Simulation summary

cubic C4Si3Sn [P-43m] / PBEsol / harmonic average of the effective mass of holes over crystal directions 0.592 m_e
hexagonal GeSn [P63mc] / PBE (remark: without LO-TO splitting) / top zone-centre optical mode 222 cm-1
tetragonal CdFeMg2O4 [P4/mmm], P = 5 GPa / PBEsol / magnetization M 0.37 μ_B/atom
B2 BeNi, (001) biaxial strain, ε = -1.6% / PBEsol / computed band-gap energy 0.00 eV
rock-salt NZr [Fm-3m], P = 5 GPa / PBEsol / unit-cell parameter a 4.527 Å / calculated density 7.536 g/cc / mean NN distance 2.263 Å / shortest Zr–X distance (X in the first shell) 2.263 Å / longest center-to-vertex distance in the Zr coordination polyhedron 2.263 Å / ΔV/V0 -1.775 %; vs measured: NZr (cubic, Fm-3m) at ambient pressure: a = 4.56 Å (298 K); NZr (fcc, Fm-3m) at ambient pressure: density 7.09 g/cm³
WMoAl10 [P312] / PET-OMat-S (machine-learned potential) (remark: without LO-TO splitting) / top zone-centre optical mode 392 cm-1
LiAu2As2 [I4/mmm], on the lattice of LiAu2P2 / r²SCAN / computed band-gap energy 0.00 eV
hexagonal AlPt2 [P63/mmc] / EAM (force field) (remark: doubtful: it relaxed to a cell whose proportions differ from the given one's by over 8%) / minimum optical phonon frequency ω_min at the Γ point (imaginary modes negative) -38.54 cm-1